{"compound": "hexagonal Ba3In(12-31) slab", "space_group": "P63/m", "method": "r2SCAN", "remark": "perhaps lowered by a distortion", "surface energy γ [J/m^2]": 0.4}
{"compound": "LiNbO3-type FeScO3", "space_group": "R3c", "system": "(11-20) surface", "method": "r2SCAN+U", "surface energy γ [J/m^2]": 1.6}
{"compound": "SrLaFeRuO6", "space_group": "Pc", "system": "(011) surface", "method": "r2SCAN", "surface energy γ [J/m^2]": 1.4}
{"compound": "monoclinic InAsTe3(1 0 0) slab", "space_group": "P21/c", "method": "r2SCAN", "surface energy γ [J/m^2]": 0.1}
{"compound": "orthorhombic Zn2GeO4(1 0 0) slab", "space_group": "Pnma", "method": "r2SCAN", "surface energy γ [J/m^2]": 0.9}
{"compound": "In4GeSb2Te", "space_group": "I-42m", "system": "(102) surface", "method": "r2SCAN", "surface energy γ [J/m^2]": 0.5}
{"compound": "rhombohedral Mn3Ge2(01-12) slab", "space_group": "R-3m", "method": "r2SCAN", "surface energy γ [J/m^2]": 1.2}
{"compound": "cubic LiNi2Si(2 1 0) slab", "space_group": "Fm-3m", "system": "nonmagnetic calculation", "method": "r2SCAN", "surface energy γ [J/m^2]": 1.8}
{"compound": "tetragonal SrSmAlO4(1 1 0) slab", "space_group": "I4mm", "method": "r2SCAN", "surface energy γ [J/m^2]": 1.4}
{"compound": "triclinic CdIn3AsTe4(0 0 1) slab", "space_group": "P1", "method": "r2SCAN", "surface energy γ [J/m^2]": 0.3}
{"compound": "orthorhombic BaSrAuSi3(0 1 0) slab", "space_group": "Fmmm", "method": "r2SCAN", "surface energy γ [J/m^2]": 1.0}
{"compound": "Zr5O2N", "space_group": "C2/c", "system": "(11-1) surface", "method": "r2SCAN", "surface energy γ [J/m^2]": 1.9}
{"compound": "hexagonal Hf4GaC3(10-11) slab", "space_group": "P63/mmc", "method": "r2SCAN", "surface energy γ [J/m^2]": 2.3}
{"compound": "stephanite (Ag5SbS4)", "system": "(1 1 0) face", "method": "r2SCAN+rVV10", "surface energy γ [J/m^2]": 0.6}
{"compound": "tetragonal CoPtSn4(1 0 0) slab", "space_group": "P4/mmm", "system": "nonmagnetic calculation", "method": "r2SCAN", "surface energy γ [J/m^2]": 0.8}
{"compound": "monoclinic Sn5Te6(1 1 -1) slab", "space_group": "C2/m", "method": "r2SCAN", "surface energy γ [J/m^2]": 0.2}
{"compound": "Fe2Pt5", "space_group": "C2/c", "system": "(201) surface", "method": "r2SCAN", "surface energy γ [J/m^2]": 1.7}
{"compound": "trigonal Sc9Al3N2(10-11) slab", "space_group": "P-3m1", "method": "r2SCAN", "surface energy γ [J/m^2]": 1.4}
{"compound": "orthorhombic BaAg(0 0 1) slab", "space_group": "Pnma", "method": "r2SCAN+rVV10", "surface energy γ [J/m^2]": 0.6}
{"compound": "Ti3Nb3Sn2", "space_group": "R32", "system": "(10-14) surface", "method": "r2SCAN", "surface energy γ [J/m^2]": 1.8}
{"compound": "perovskite LaTiO3(0 0 1) slab", "space_group": "Pnma", "method": "r2SCAN", "surface energy γ [J/m^2]": 1.2}
{"compound": "Nb4W2Mo3", "space_group": "P-3m1", "system": "(11-20) surface", "method": "r2SCAN", "surface energy γ [J/m^2]": 2.9}
{"compound": "monoclinic Ce5Hf2O12(1 0 -1) slab", "space_group": "C2/m", "method": "r2SCAN", "surface energy γ [J/m^2]": 1.0}
{"compound": "orthorhombic K2SnTe2(1 5 0) slab", "space_group": "Cmc21", "method": "r2SCAN+rVV10", "remark": "perhaps lowered by a distortion", "surface energy γ [J/m^2]": 0.3}
{"compound": "PrMgGa3", "space_group": "Cmcm", "system": "(170) surface", "method": "r2SCAN", "surface energy γ [J/m^2]": 0.9}
{"compound": "TaNbO4", "space_group": "P21", "system": "(10-1) surface", "method": "r2SCAN", "remark": "may be polar", "surface energy γ [J/m^2]": 1.4}
{"compound": "orthorhombic Nb5Ir(1 3 0) slab", "space_group": "Cmmm", "method": "r2SCAN", "surface energy γ [J/m^2]": 2.7}
{"compound": "CdI2-type CoI2(10-11) slab", "method": "r2SCAN+rVV10", "surface energy γ [J/m^2]": 0.3}
{"compound": "Al2SeS2", "space_group": "I41md", "system": "(310) surface", "method": "r2SCAN+rVV10", "surface energy γ [J/m^2]": 0.6}
{"compound": "rhombohedral AlS(0001) slab", "space_group": "R3m", "method": "r2SCAN+D4", "surface energy γ [J/m^2]": 0.1}
{"compound": "chalcopyrite BeSiAs2(1 0 2) slab", "method": "r2SCAN+rVV10", "surface energy γ [J/m^2]": 1.2}
{"compound": "NiAl2", "space_group": "I4/mmm", "system": "(100) surface, no spin", "method": "r2SCAN", "surface energy γ [J/m^2]": 1.7}